Simulation summary

According to r2SCAN+rVV10, OH on clean monoclinic WO3(001) (not dissociated, surface concentration 0.92E14 cm-2) has a shortest bond from adsorbate O to surface W of 2.19 Å, a shortest O-H···O hydrogen bond length, from the adsorbate's H to the acceptor of 1.89 Å and a largest Δr(O–H) upon adsorption of 0.015 Å. At the r2SCAN+rVV10 level, Si(OEt)4 adsorbed on W(110), with half a layer of O in threefold hollows (2×1) (not dissociated, surface concentration 0.88E14 cm-2) shows a shortest bond from adsorbate O to surface W of 2.52 Å, a largest Δr(C–O) upon adsorption of 0.048 Å and a largest Δr(Si–O) upon adsorption of 0.038 Å.